First-principles data

* monoclinic UHg3Te2Cl6 (space group No. 14): r2SCAN+rVV10 shortest U–Cl distance 2.62 Å, shortest Hg–Te distance 2.69 Å